According to r2SCAN+rVV10, MgAl₂Te₄ in Pna2₁ has a mass per unit volume of 4.31 g/cm^3, an energy above the convex hull of competing phases of 11 meV/atom and a crystal binding energy relative to isolated atoms of 3.44 eV per atom.